{"formula": "gas-phase ion-pair formation e⁻ + Hdmap → CH3CH(CH2)OH⁻ + NMe2⁺ (rearranged) + e⁻", "case": "parent molecule: 1-dimethylamino-2-propanol", "xc": "PBE0-D3(BJ)//ωB97X-D3(BJ)", "remark": "not checked against measurements", "minimum energy thermochemically required for the reaction at 0 K [eV]": 8.68}
{"formula": "electron-impact ion-pair formation from gas-phase SbH2(NiPr2) yielding SbH2⁻ and rearranged NiPr2⁺", "xc": "r2SCAN-D4//ωB97X-D3(BJ)", "remark": "not checked against measurements", "minimum energy thermochemically required for the reaction at 0 K [eV]": 5.17}
{"formula": "gas-phase ion-pair formation e⁻ + Pt(CO)3(CNMe) → Pt(CO)3⁺ + CNMe⁻ (as loosely held pieces) + e⁻", "case": "CNMe: methyl isocyanide", "xc": "r2SCAN-D4//ωB97X-D3(BJ)", "remark": "not checked against measurements", "minimum energy thermochemically required for the reaction at 0 K [eV]": 9.82}
{"formula": "gas-phase ion-pair formation e⁻ + Sc(OEt)3 → Sc(OEt)2⁺ + OEt⁻ + e⁻", "xc": "PBE0-D3(BJ)//ωB97X-D3(BJ)", "remark": "not checked against measurements", "minimum energy thermochemically required for the reaction at 0 K [eV]": 8.78}
{"formula": "gas-phase dissociative ionization e⁻ + SnH2(NMe2)2 → SnH(NMe2)2 + H⁺ + 2 e⁻", "xc": "CCSD(T)//ωB97X-D3(BJ)", "remark": "not checked against measurements", "minimum energy thermochemically required for the reaction at 0 K [eV]": 16.60}
{"formula": "gas-phase dissociative ionization e⁻ + Fe(dmbd)(CO)3 → Fe(dmbd)(CO)2⁺ + CO + 2 e⁻", "case": "dmbd: 2,3-dimethylbutadiene", "xc": "PBE0-D3(BJ)//ωB97X-D3(BJ)", "remark": "not checked against measurements; the double hybrid and the other functionals disagree; a ground state's spin is unsure", "minimum energy thermochemically required for the reaction at 0 K [eV]": 8.37}
{"formula": "the gas-phase dissociative ionization e⁻ + Sn(NHMe)(NEtMe) → Sn(NHMe)⁺ + NEtMe + 2 e⁻", "xc": "CCSD(T)//ωB97X-D3(BJ)", "remark": "not checked against measurements", "minimum energy thermochemically required for the reaction at 0 K [eV]": 9.19}
{"formula": "gas-phase dissociative electron attachment e⁻ + MoMe6 → MoMe5 + CH3⁻", "xc": "CCSD(T)//ωB97X-D3(BJ)", "remark": "not checked against measurements", "minimum energy thermochemically required for the reaction at 0 K [eV]": 1.04}
{"formula": "gas-phase reaction NbF5(pyridine) + e⁻ → NbF5⁻ + pyridine⁺ + e⁻", "case": "py: pyridine", "xc": "PBE0-D3(BJ)//ωB97X-D3(BJ)", "remark": "not checked against measurements", "minimum energy thermochemically required for the reaction at 0 K [eV]": 8.39}
{"formula": "gas-phase dissociative electron attachment e⁻ + MnCp(CO)2(NCMe) → Mn(CO)2(NCMe) + Cp⁻", "case": "NCMe: acetonitrile", "xc": "ωB97M-V//ωB97X-D3(BJ)", "remark": "not checked against measurements; the double hybrid and the other functionals disagree; spin-contaminated", "minimum energy thermochemically required for the reaction at 0 K [eV]": 2.00}
{"formula": "gas-phase dissociative ionization e⁻ + Y(SMe)3 → Y(SMe)2 + SMe⁺ (rearranged) + 2 e⁻", "xc": "ωB97M-V//ωB97X-D3(BJ)", "remark": "not checked against measurements", "minimum energy thermochemically required for the reaction at 0 K [eV]": 11.73}
{"formula": "the gas-phase dissociative electron attachment e⁻ + Ni(CO)2(N2) → Ni(CO)(N2)⁻ + CO", "xc": "CCSD(T)//ωB97X-D3(BJ)", "remark": "not checked against measurements; some of this molecule's thresholds have a large triples correction; spin-contaminated", "minimum energy thermochemically required for the reaction at 0 K [eV]": 1.23}
{"formula": "the gas-phase dissociative ionization e⁻ + NiCl2(tmeda) → NiCl(tmeda)⁺ + Cl + 2 e⁻", "case": "tmeda: tetramethylethylenediamine", "xc": "B2GP-PLYP-D3(BJ)//ωB97X-D3(BJ)", "remark": "not checked against measurements", "minimum energy thermochemically required for the reaction at 0 K [eV]": 9.67}
{"formula": "gas-phase dissociative electron attachment e⁻ + MgCp2(NH3) → MgCp(NH3)⁻ (as loosely held pieces) + Cp", "xc": "B2GP-PLYP-D3(BJ)//ωB97X-D3(BJ)", "remark": "not checked against measurements", "minimum energy thermochemically required for the reaction at 0 K [eV]": 2.67}
{"formula": "the gas-phase dissociative ionization e⁻ + P(NHMe)3 → P(NHMe)2 + NHMe⁺ (rearranged) + 2 e⁻", "xc": "B2GP-PLYP-D3(BJ)//ωB97X-D3(BJ)", "remark": "not checked against measurements", "minimum energy thermochemically required for the reaction at 0 K [eV]": 9.17}
{"formula": "gas-phase ion-pair formation e⁻ + WCl5(NEt2) → WCl5⁻ + NEt2⁺ (rearranged) + e⁻", "xc": "r2SCAN-D4//ωB97X-D3(BJ)", "remark": "not checked against measurements", "minimum energy thermochemically required for the reaction at 0 K [eV]": 4.33}